Computed values

When Na2PbSiO5 (P4/nmm) (metal: Na, role: anode) is calculated with DFT-r2SCAN, the average voltage vs. Na down to 0.05 V is 0.95 V, the sodium storage capacity with a lower cutoff voltage of 0.05 V is 575 mAh/g and the ΔV/V$_{0}$ after Na uptake to a lower cutoff of 0.05 V is 155 %.
We ran DFT-r2SCAN on Na$_{2}$CdCl$_{4}$ (Imma) (metal: Na, role: anode) and found that its average voltage vs. Na down to 0.05 V is 1.77 V, its sodium storage capacity with a lower cutoff voltage of 0.05 V is 223 mAh/g and its ΔV/V$_{0}$ after Na uptake to a lower cutoff of 0.05 V is 16 %.